First-principles data

Formula & Symmetry & Case & Functional & Remark & Result & expt. \\
\hline
BaMoSi2O6 & I4/m & - & PET-OMat, harmonic (on a structure that the potential relaxed and DFT didn't) & - & minimum optical mode frequency at Γ from a machine-learning force field (MLFF, imaginary modes negative) 82 cm-1; ω_max(Γ) (MLIP, no LO-TO splitting) 1063 cm-1; minimum phonon frequency over cell-doubling q-points with a machine-learned interatomic potential (negative values denote imaginary frequencies) 33 cm-1; wavenumber of the largest imaginary mode from a machine-learned force field (written as negative, 0 if absent) 0 cm-1; maximum phonon frequency (machine-learning potential) 1087 cm-1; average vibrational frequency calculated with a machine-learned force field 428 cm-1 & - \\
Ti9N & P63/mcm, no. 193 & - & r2SCAN & - & total magnetic moment per atom 0.00 μB/atom & - \\
Sb2OS2 & P21/c, no. 14 & - & r2SCAN+D4 & - & total magnetic moment per atom 0.00 μB/atom & - \\
HfBaRb2O4 & P2/c, no. 13 & - & r2SCAN & - & cell volume per atom 18.3 Å^3/atom & - \\
Nd2TeS2 & P-3m1, no. 164 & - & HSE06 & 4f levels left out & calculated E_g (direct) 2.75 eV & - \\
CoKH8 & I-4m2, no. 119 & - & HSE06 & - & calculated E_g (direct) 5.95 eV & - \\
NaLiTiO3 & C2/c & - & r2SCAN & - & total magnetic moment per atom 0.00 μB/atom & - \\
CrLiK2F6 & P4/mmm, no. 123 & transition: Néel & PBE force theorem, mean field & - & mean-field T_N from force-theorem exchange parameters 186 K & - \\
Cr2NiSe4 & C2/m, no. 12 & - & r2SCAN & - & cell volume per atom 18.8 Å^3/atom & - \\
Y3NCl6 & P-1, no. 2 & - & the learned potential PET-MAD, at its own relaxed structure and not DFT's & - & volume after relaxation with a machine learning potential 27.38 Å^3/atom; formation energy ΔE_f with structures relaxed and evaluated by a machine-learned interatomic potential -2.460 eV atom⁻¹; ML-potential decomposition energy (negative if stable, all structures relaxed with the same potential) 76 meV per atom & - \\
Fe4Na3O8 & P-4, no. 81 & - & a learned potential & - & MLIP-relaxed energy of the most stable alternative polymorph from a structure search relative to the MLIP-relaxed crystal -73 meV per atom & - \\
Hf2Zr2Zn3Ga & Fmmm & - & r2SCAN & - & total magnetic moment per atom 0.00 μB/atom & - \\
CrLaS3 & Pnma, no. 62 & - & r2SCAN+rVV10 & - & total magnetic moment per atom 0.00 μB/atom & - \\
AlSiTe3 & R-3, no. 148 & - & r2SCAN+rVV10 & - & total magnetic moment per atom 0.00 μB/atom & - \\
Hg4SF2 & Fmm2, no. 42 & - & r2SCAN+D4 & - & cell volume per atom 21.0 Å^3/atom & - \\
perovskite CoTlF3 & - & - & r2SCAN+U & - & density 7.52 g/cm^3; energy relative to the most stable decomposition products -17 meV per atom & - \\
KLiMn2O4 & Cmcm & - & r2SCAN+U+rVV10 & - & calculated E_g (direct) 2.19 eV & - \\
Hf3Sr4O10 & I4/mmm, no. 139 & - & r2SCAN & - & cell volume per atom 14.5 Å^3/atom & - \\
SnKF5 & P63/mmc, no. 194 & - & PBE & - & E_form -2.55 eV atom⁻¹ & - \\
Li4PO4Br & P4/nmm, no. 129 & - & PBE & - & E_form -2.06 eV atom⁻¹ & - \\
AuTl2KO2 & Pnnm, no. 58 & - & HSE06 & - & calculated E_g (direct) 1.32 eV & - \\
Mg2MnO3 & P2/c & - & r2SCAN+U & - & energy relative to the most stable decomposition products 15 meV per atom & - \\
Ta2Zr6C7 & Fm-3m, no. 225 & - & r2SCAN & - & E_form -0.88 eV atom⁻¹ & - \\
PdCl2 & R-3, no. 148 & - & r2SCAN+rVV10 & - & E_form -0.66 eV atom⁻¹ & PdCl2 (phase not stated): formation enthalpy -45.4 kcal/mol, or -0.656 eV/atom (298 K) \\